VW2GeSi5 (space group I4mm, tetragonal) by r2SCAN meta-GGA -> unit cell dimension a 3.200 angstrom, unit-cell edge length c 23.59 angstrom, calculated density 8.683 g/cm³, mean NN distance 2.577 angstrom, minimum atomic pair distance r_min 2.534 angstrom
Rb2AgTaS4 (space group P-1, triclinic) by HSE06 hybrid DFT -> unit cell dimension a 6.004 angstrom, unit-cell edge length b 7.569 angstrom, unit-cell edge length c 12.34 angstrom
YFeF6, 2D sheet by HSE06 hybrid DFT -> unit cell dimension a 6.545 angstrom, unit-cell edge length b 8.205 angstrom, thickness t measured between outermost atomic centres 2.532 angstrom
ordered In0.25Ga0.5Al0.25As (space group Pm, monoclinic), Ga-site Ge (site 2 of 2), 1/8 substitution by r2SCAN meta-GGA -> unit cell dimension a 7.139 angstrom, unit-cell edge length b 4.096 angstrom, unit-cell edge length c 7.074 angstrom, average bond length at the dopant site (4 nearest neighbors) 2.523 angstrom, change in average atomic volume 0.992 %
Cu2SiSe3 (space group Imm2, orthorhombic) by r2SCAN meta-GGA -> unit cell dimension a 3.888 angstrom, unit-cell edge length b 11.55 angstrom, unit-cell edge length c 5.535 angstrom
Hf3InN2 (space group P63/mmc, hexagonal), In-site Al, 1/6 substitution by r2SCAN meta-GGA -> unit cell dimension a 3.196 angstrom, unit-cell edge length c 20.16 angstrom, average bond length at the dopant site (12 nearest neighbors) 3.105 angstrom, change in average atomic volume -0.785 %
YSb4Te7 (space group P-3m1, trigonal) by r2SCAN+D3(BJ) -> unit cell dimension a 4.353 angstrom, unit-cell edge length c 23.94 angstrom
scheelite-type BaMoO4 (space group I41/a), In substituting for Mo, 1 in 4 by r2SCAN meta-GGA -> unit cell dimension a 5.710 angstrom, unit-cell edge length c 12.69 angstrom, average bond length at the dopant site (4 nearest neighbors) 2.057 angstrom, change in average atomic volume 2.808 %
Zr5Ru6Al (space group C2/m, monoclinic), Zr-site Hf (site 3 of 3), 1/10 substitution by r2SCAN meta-GGA -> unit cell dimension a 7.885 angstrom, unit-cell edge length b 13.64 angstrom, unit-cell edge length c 4.543 angstrom, average bond length at the dopant site (8 nearest neighbors) 2.783 angstrom, change in average atomic volume -0.222 %
anti-CdI2-type tantalum hemicarbide, Ta-site Ce, 1/18 substitution by DFT (PBEsol) -> unit cell dimension a 3.120 angstrom, unit-cell edge length c 4.951 angstrom, average bond length at the dopant site (3 nearest neighbors) 2.370 angstrom, change in average atomic volume 2.269 %
SrAgVO4 (space group P21/m), Pb substituting for Ag, 1 in 4 by DFT (PBEsol) -> unit cell dimension a 5.695 angstrom, unit-cell edge length b 5.834 angstrom, unit-cell edge length c 7.086 angstrom, average bond length at the dopant site (4 nearest neighbors) 2.449 angstrom, change in average atomic volume 0.172 %
ordered ZnS0.375Se0.5Te0.125 (space group Pm, monoclinic), S-site Sb (site 1 of 3), 1/6 substitution by r2SCAN meta-GGA -> unit cell dimension a 6.891 angstrom, unit-cell edge length b 3.993 angstrom, unit-cell edge length c 13.21 angstrom, average bond length at the dopant site (4 nearest neighbors) 2.553 angstrom, change in average atomic volume 2.242 %